First-principles data

## orthorhombic HfIrAl2 intermetallic (Cmcm), (010) surface plane, 9.6 Å film
DFT-r2SCAN results
average nearest-neighbor distance: 2.552 angstrom
geometric slab thickness excluding atomic radii: 7.535 angstrom
shortest interatomic distance: 2.492 angstrom

## monoclinic ordered HfS1.5Se0.5 (P2_1/m)
HSE06+D3 results
average volume per atom: 23.5 Å^3/atom

## Mg3In2SnO8 (Cm), neutral O vacancy (site 2 of 8), 28-atom cell, from the pure elements
MACE-MPA-0+D3(BJ) (machine-learned potential) results
formation energy E_f: 4.57 eV

## monoclinic ordered MoSe0.5Te1.5 (P2/m)
rVV10 results
K0: 42 GPa

## monoclinic ordered VW2.5Mo2.5 (C2/m), neutral Mo vacancy (site 3 of 3), 36-atom cell
HSE12 results
density of states within about 0.4 eV of the Fermi energy: 0.387 states/eV per atom

## tetragonal TiMn2Ga5 intermetallic (I4/mmm), (100) surface plane, 5.7 Å film
DFT-r2SCAN results
remark: doubtful: the cells may be in different spin or electronic states, so their differences needn't come from the stated change
density of states within about 0.2 eV of the Fermi energy: 0.476 states/eV per atom
spin polarization P close to the Fermi level: -18.98 %

## orthorhombic MgYAl4 intermetallic (Immm), (100) surface plane, 11.2 Å film
DFT-HSE06 results
remark: doubtful: it includes the strain energy of another functional's geometry
surface energy γ: 1.14 J m-2

## monoclinic scandium indium zinc selenide ScInZnSe3(001) surface (P2_1/m), 9.7 Å film
DFT-PBEsol results
CBM depth below vacuum: 3.92 eV

## monoclinic Ca3Ni2Ga3 intermetallic (C2/m), (010) surface plane, 8.2 Å film
DFT-HSE06 results
calculated band gap: 0.00 eV

## rhombohedral Co3Al4 intermetallic (R-3m), (10-11) surface plane, 10.2 Å film
r²SCAN+rVV10 results
density of states within about 0.2 eV of the Fermi energy: 0.543 states/eV per atom
spin polarization P close to the Fermi level: -26.55 %
max. atomic spin moment ms: 1.319 μ_B

## monoclinic Co2Pt intermetallic (C2/m), (100) surface plane, 7.7 Å film
DFT-HSE06 results
workfunction: 4.51 eV

## NiNbO4 (I41md), (100) surface, 9.8 Å film
DFT-PBEsol results
net magnetization: 0.17 Bohr magnetons per atom

## rhombohedral zirconium aluminum nitride Zr2AlN(11-20) surface (R-3m), 4.8 Å film
DFT-r2SCAN results
workfunction: 3.39 eV

## cubic ScRhNiZn intermetallic (F-43m), neutral Zn-on-Sc antisite defect, 32-atom cell
DFT (LDA) results
density of states within about 0.4 eV of the Fermi energy: 0.410 states/eV per atom

## monoclinic ordered CaAs0.25P1.75 (Cm)
DFT-PBEsol results
average volume per atom: 19.7 Å^3/atom

## orthorhombic Cd3Zn2SeTe4(010) surface (Imm2), 6.6 Å film
DFT-HSE06 results
surface energy γ: 0.29 J m-2

## Ag8Cu intermetallic, (001) thin film, about 11 Å thick ({311} on the underlying cubic axes), with Hg for the outermost Ag
AM05 results
remark: doubtful
workfunction: 3.56 eV

## NbWCo3Ni3 (Amm2)
DFT-r2SCAN results
average volume per atom: 11.6 Å^3/atom

## orthorhombic ordered Ga0.6Al0.4P(010) surface (Imm2), 9.6 Å film
PBEsol+D3(BJ) results
IP: 5.55 eV

## layered LiMoO2(10-10) surface (R-3m), 5.6 Å film
PBEsol+DMFT results
largest local d moment surviving at long times in the paramagnet: 0.385 μ_B
maximum equal-time d-shell moment: 1.742 μ_B
quasiparticle mass enhancement 1/Z: 1.229

## trigonal Zr4Sn2CN(11-20) surface (P-3m1), 8.3 Å film
TASK results
workfunction: 2.93 eV

## α-Ga2O3 (R-3c), Ge replacing O, 1 in 24
DFT-r2SCAN results
substitution energy: 8.64 eV

## monoclinic iron palladium antimonide Fe2Pd8Sb(110) surface (C2/m), 7.6 Å film
PBEsol+DMFT results
calculated band gap: 0.00 eV

## BeGeN2, (110) thin film, about 7 Å thick (on the ordered crystal's own axes)
DFT-r2SCAN results
IP: 6.07 eV

## rhombohedral FeCoNi3 intermetallic (R3m), (11-20) surface plane, 8.6 Å film
DFT (LDA) results
density of states within about 0.2 eV of the Fermi energy: 1.231 states/eV per atom
spin polarization P close to the Fermi level: -63.96 %
max. atomic spin moment ms: 2.997 μ_B

## AlB2-type ZrB2
SCAN results
density of states within about 0.4 eV of the Fermi energy: 0.101 states/eV per atom

## rhombohedral Mg4Pt3 intermetallic (R-3m), (0001) surface plane, 21.2 Å film
DFT-PBEsol results
remark: doubtful
density of states within about 0.2 eV of the Fermi energy: 0.342 states/eV per atom

## orthorhombic niobium molybdenum sulfide NbMoS4 (Pmmn), atomically thin sheet, 2 layers
rev-vdW-DF2 results
density of states within about 0.2 eV of the Fermi energy: 0.531 states/eV per atom

## monoclinic CaEuPBr (P2/m)
HSE12 results
calculated band gap: 1.07 eV

## orthorhombic ordered Al0.5In1.5O3 (Imm2)
r²SCAN+D3(BJ) results
remark: doubtful: it includes the strain energy of another functional's geometry
E_f: -1.99 eV/atom

## cubic palladium thallium chloride PdTl2Cl6 (Fm-3m)
DFT-HSE06 results
lattice parameter a: 9.985 angstrom
crystal density: 4.857 g/cm³
average nearest-neighbor distance: 2.584 angstrom
shortest interatomic distance: 2.312 angstrom

## monoclinic scandium bismuth telluride Sc5BiTe4 (C2/m)
DFT (LDA) results
density of states within about 0.4 eV of the Fermi energy: 0.750 states/eV per atom